DFT results

HSE06 on r²SCAN geometries gives Sb-doped 3C-SiC (F-43m, 7.6×10²⁰ cm⁻³, 1.56% of C sites substituted) (neutral dopants in a periodic supercell, undoped r2SCAN lattice parameters, without SOC) (remark: this method missed its lab check) an optical effective mass (undoped host with as many electrons in rigid bands) of 0.335 m_e and a unscreened plasma energy (undoped host with as many electrons in rigid bands) of 1.76 eV.
r²SCAN with HSE06 band edges gives interstitial Fe in zinc-blende GaP (F-43m) (remark: a lower state may be missing; such peaks were too low in GaN) an emission peak if radiative (hole capture at charge 0) of 0.92 eV.
RPBE//r²SCAN+rVV10 predicts that the ligand transfer F* + BCl3 → Cl* + BFCl2, which hands Cl to a top Al atom (originally bonded to 4 F and 2 O) on a-AlOF (1.39 nm² surface cell) (remark: r2SCAN+rVV10 missed its lab check on barriers; a lower path may exist; much of the barrier may be the way back from a partly reacted state; one site of one small amorphous model; the barrier may be largely the molecule's release from another site; the starting site has a lower form; this method's largest rise lies between other states) has an activation barrier (from the adsorbed state) of 0.10 eV, a transition-state energy (relative to the separated reactants) of 0.80 eV, a reverse barrier (from the adsorbed products) of 0.77 eV and an overall barrier (largest rise from any state to a later one, desorption included) of 0.96 eV.
r²SCAN+rVV10 gives wz-GaN:Mg,Ge with 12.5% Mg and 12.5% Ge as percentages of all cation sites (no applied stress, one SQS realization with cell contents Ga36Mg6Ge6N48, uniformly poled (one domain)) (remark: not checked against measurements) a piezoelectric constant e33 of 0.86 C/m², a piezoelectric constant e31 of -0.44 C/m², a piezoelectric constant e15 of -0.31 C/m² and a piezoelectric constant e31,f of a clamped film of -0.67 C/m².
DFT-r2SCAN gives PtLuGe (Pnma) (relaxed using the r2SCAN functional, b the shortest axis and c the longest) a mean Fermi velocity of 6.43 ×10⁵ m/s.
LAK on r²SCAN geometries predicts that Si-doped InGaZnO4 (R3m, 25% of Zn sites substituted, 3.1×10²¹ cm⁻³) (layered Ga/Zn ordering, periodically repeated neutral impurities, r2SCAN lattice of the pure host crystal, spin-orbit coupling not included) (remark: not checked against measurements) has a number of free electrons per dopant of 2.
RPBE//r²SCAN+rVV10 predicts that the reaction Ga* + 3 F* + SiCl4(g) → Ga vacancy + GaF2Cl(g) + SiFCl3(g) at a top Ga atom (originally bonded to 6 F) on GaF3 (01-12) facet at its site of sixfold coordination (2.01 nm² surface cell) (remark: r2SCAN+rVV10 missed its lab check on which materials etch) has an overall reaction energy per atom removed of 1.20 eV.
ωB97X-D3(BJ) gives gaseous BOF (name: fluorooxoboron) a zero-point energy of 0.260 eV.
HSE06 on r²SCAN geometries predicts that an O atom (bonded to 3 In and 1 Zn at 1.93 to 2.36 Å) in amorphous indium gallium zinc oxide with an atomic ratio of In:Ga:Zn = 3:1:2 (no defects, quench #7) (remark: such values missed their lab check; a learned potential made the glass) has a quadrupole coupling C_Q of ¹⁷O of 3.41 MHz.
vdW-DF2 predicts that hexafluorobutadiene adsorbed on Mo(110), with half a layer of O in threefold hollows (2×1) (molecularly adsorbed at 0.89 per nm²) (remark: a bond of the surface opens) has a shortest bond from adsorbate C to surface Mo of 2.28 Å.
DFT-r2SCAN predicts that an O atom (bonded to 1 In, 1 Ga and 2 Zn; 3.44 Å from the defect) at interstitial H (charge +1; as a hydroxyl; nearest metals Ga at 2.4 Å, Ga at 2.4 Å, Ga at 2.7 Å, Ga at 2.8 Å and Ga at 3.2 Å) in amorphous In-Ga-Zn oxide (In:Ga:Zn = 1:2:1) (remark: such values missed their lab check; a learned potential made the glass; includes a lasting rearrangement of the glass) has a quadrupole coupling C_Q of ¹⁷O of -2.86 MHz and a field-gradient asymmetry η of 0.57.
scalar-relativistic MP2 gives a free pair of neutral iron and arsenic atoms (zero of energy at infinitely separated atoms, lowest electronic state obtained) (remark: not checked against measurements) an interaction energy (0.4 Å apart) of 2707.0 eV, an interaction energy (0.45 Å apart) of 1878.4 eV, an interaction energy (0.5 Å apart) of 1347.3 eV, an interaction energy (0.6 Å apart) of 756.8 eV, an interaction energy (0.7 Å apart) of 452.5 eV and an interaction energy (0.8 Å apart) of 274.4 eV.
RPBE//rev-vdW-DF2 gives the decomposition of chemisorbed or physisorbed CH3CH(CH3)NCH to surface-bound CH3C(CH3)NCH and H on Ni/Si-terminated NiSi(111) an activation barrier from the adsorbed reactant of 1.20 eV.
DD-r²SCAN predicts that a silicon dopant on a hafnium site in monoclinic HfO2 (spin-polarized, total moment 1 μB at charge state -1 and 0 μB at charge state -2) (remark: such barriers missed their lab check, and real ones can be far lower) has a classical capture barrier from the configuration-coordinate curves (electron capture at charge -1) of 0.01 eV and a Marcus capture barrier (electron capture at charge -1) of 0.02 eV.
RPBE//rev-vdW-DF2 predicts that the surface reaction N(CH3)2_ads → CH3NCH2_ads + H_ads on single-crystal Cu(111) has an activation barrier from the adsorbed reactant of 1.00 eV.
HSE06 + Boltzmann transport with a constant mean free path predicts that Sc5Ge3 (P63/mcm) (cell and coordinates from the r²SCAN meta-GGA) (remark: not checked against measurements) has a transverse orbital magnetoresistance Δρ/ρ (averaged over three axes, with field times mean free path at 100 T nm) of 1.8 %, a transverse orbital magnetoresistance Δρ/ρ (averaged over three axes, with field times mean free path at 1000 T nm) of 47 %, a longitudinal orbital magnetoresistance Δρ/ρ (averaged over three axes, with field times mean free path at 100 T nm) of 0.68 % and a longitudinal orbital magnetoresistance Δρ/ρ (averaged over three axes, with field times mean free path at 1000 T nm) of 15 %.
PBEsol ΔSCF on r²SCAN+rVV10 geometries predicts that a surface Si atom (bonded to 3 Si, and to N of the adsorbate; 1.7 Å below the adsorbate-free surface's top heavy atom) beside reacted Zr(NMe2)4 (split into C6H18ClN3Zr (with Cl from the slab, with no bond to the surface) and C2H6N (on Si)) on dimerized Si(100) (2×1) with a monolayer of Cl, one on each dimer atom (adsorbed at an areal density of 0.85/nm²) (remark: its lab check passed, but had no case like this; other products may be lower) has a core-level Si 2p3/2 binding energy (from the vacuum level of the adsorbate-free surface, calibrated to one measured line) of 105.66 eV and a core-level Si 2p3/2 binding-energy shift (relative to the substrate's own line) of 0.65 eV.
DFT-PBEsol predicts that polar orthorhombic (Pca2_1) HfO2, Gd on 3.12% of cation sites, Sc on 3.12% of cation sites, compensating O vacancies on 1.56% of O sites (zero stress, single Hf30GdScO63 SQS, lowest-energy unconstrained switching path found, 32 f.u. reversed) (remark: not checked against measurements) has a switching barrier of 48.0 meV per formula unit.
r²SCAN on HSE06 geometries predicts that a carbon dopant on a silicon site in beta-Si3N4 (charge -1, spin 1/2, about C1 symmetry, nucleus: Si with 4 N at 1.72 to 1.75 Å, 2.72 Å from the atom with the most spin) (remark: this charge is never the stable one; the isotropic part lacks core polarization) has an isotropic ²⁹Si hyperfine coupling a of -49.6 MHz and an axial ²⁹Si hyperfine coupling b (A∥ = a + 2b) of -2.38 MHz.
B2GP-PLYP-D3(BJ)//ωB97X-D3(BJ) predicts that F⁺ fragment ion production via e⁻ + InF2Cl → InFCl + F⁺ + 2e⁻ in the gas phase (remark: not checked against measurements) has a thermochemical threshold energy at 0 K of 21.73 eV.
r²SCAN-D4//ωB97X-D3(BJ) predicts that the gas-phase reaction MoOF4 + SiH(NH2)3 → MoH(OSi(NH2)3)F4 (second reactant: a molecular model of a hydride on nitride; surface modeled: silicon nitride) (remark: not checked against measurements; another of the model's groups binds in the highest saddle, which may lie too low) has an activation enthalpy at 298 K (from separated reactants, singlet path) of 44.4 kJ/mol.
ωB97M-V//ωB97X-D3(BJ) gives gaseous C2F (name: fluoroethynyl radical) a C 2p share of the orbital emptied by vertical ionization of 82 %, a F 2p share of the orbital emptied by vertical ionization of 11 %, a share of the orbital emptied by vertical ionization that lies outside the free atoms' occupied shells of 6 % and a root-mean-square radius of the orbital emptied by vertical ionization of 1.2 Å.
DFT-r2SCAN gives silicon at the coincidence-lattice interface of copper (111) with the oxygen-terminated (0001) face of α-quartz SiO2 (1 solute per 0.66 nm², 4:1 surface unit cell match, twist angle 0°, SiO2 strain 2.8% and 2.8%) (remark: not checked against measurements; an idealized interface, with no sites tried inside the SiO2) a segregation energy from a substitutional site in bulk Cu (negative if bound) (most stable site) of -1.64 eV.
optB88-vdW//r²SCAN+rVV10 gives the reaction [C6H6N]* + Ru(tmm)(CO)3 → [C6H6N]Ru(tmm)(CO)2* + CO (Ru(tmm)(CO)3 = tricarbonyl(trimethylenemethane)ruthenium) at a full inhibitor layer of aniline (bound by aniline + OH* → C6H6N* + H2O; 4.5 per nm²), less one molecule per cell, on a-Al2O3 slab with 7.2 surface OH per nm² (1.11 nm² supercell) (remark: not checked against measurements; one patch of a glass that a learned potential made; the slab has a lower form) a reaction energy (from the separated reactants to the adsorbed products) of 0.73 eV and a reaction energy (from the separated reactants to the separated products) of 0.91 eV.
ωB97M-V//ωB97X-D3(BJ) predicts that the dissociation of gaseous CF3CF2CH3⁺ into CH3CF2CF2 and F⁺ (parent molecule: 1,1,1,2,2-pentafluoropropane) (remark: not checked against measurements) has a dissociation energy at 0 K of 11.45 eV.
r²SCAN+rVV10 with HSE06 band edges predicts that the ruthenium interstitial in molybdenite (MoS2) (P63/mmc) (remark: a lower state may be missing; such peaks were too low in GaN) has an emission peak if radiative (hole capture at charge -1) of 0.76 eV.
rev-vdW-DF2 predicts that the band of the Si-H stretch of SiH3 bonded to Si (the higher in wavenumber of 2 such; one mode per cell) at the reacting site after the step SiH4(g) → SiH3* + H* (at an atom of a step's edge and the lower terrace's nearest (bare Si and bare C); with very narrow terraces) on otherwise H-covered 4H-SiC(000-1) with bilayer steps (cell area 2.6 nm²) (remark: the product may have lower forms) has a harmonic wavenumber of 2126 cm-1.
r²SCAN with a full core hole gives an O atom (of a hydroxyl; neighbours Zn at 1.99 Å (which has 4 O), In at 2.18 Å (6 O), Zn at 2.31 Å (5 O); H at 0.978 Å; 0.98 Å from the defect) at interstitial H (charge +1; as a hydroxyl; nearest metals Zn at 2.3 Å, In at 2.5 Å, Zn at 2.6 Å, Ga at 2.6 Å and Zn at 2.8 Å) in a-InGaZnO4 (remark: such values missed their lab check; a learned potential made the glass) a shift of the onset of the O K-edge absorption (relative to the same atom without the defect) of 1.63 eV and a shift of the centroid of the O K-edge absorption (relative to the same atom without the defect) of 0.69 eV.
r²SCAN+rVV10 predicts that the 2-cation-layer rutile (P42/mnm) GeO2(110) slab in vacuum (no adsorbates) (remark: this method missed its lab check) has a change from the bulk in the spacing between cation layers 1 and 2 (counted from the surface, mean of both faces) of 2.1 %.
harmonic transition-state theory on optB88-vdW//rev-vdW-DF2 gives the reaction Mo(NH)Br* → Mo(HBr)N* on Mo/N-terminated β-Mo2N(001) (remark: the same calculation in rev-vdW-DF2 missed its lab check on barriers; a lower path, on which other bonds change too, may exist; only an estimate, as no saddle converged) a log10 of the forward rate constant in s⁻¹ (200 °C) of -14.0, a log10 of the forward rate constant in s⁻¹ (300 °C) of -9.2, a log10 of the forward rate constant in s⁻¹ (400 °C) of -5.7 and a log10 of the backward rate constant in s⁻¹ (300 °C) of 10.6.
rev-vdW-DF2 gives a 5-atom W cluster on bare α-MoO3(010) (unreacted with the surface) (remark: the same calculation in r2SCAN+rVV10 missed its lab check; may include a change of the surface itself; an atom lies within the surface; a much lower form may have been missed; rests on an intact structure that is metastable against reacting with the surface; the program warned about an electronic state) an energy of the heaped or upright form less the flat-lying form of -1.77 eV.
r²SCAN + Boltzmann transport with electron-phonon scattering gives HfVSi (P4/nmm) (remark: this method missed its lab check) a phonon-limited resistivity at 295 K (along a) of 12.2 μΩ cm, a phonon-limited resistivity at 295 K (along c) of 27.9 μΩ cm, a phonon-limited resistivity at 295 K (from the conductivity's mean over directions) of 15.1 μΩ cm and an electron mean free path at 295 K, as ρλ over the phonon-limited resistivity of 11.0 nm.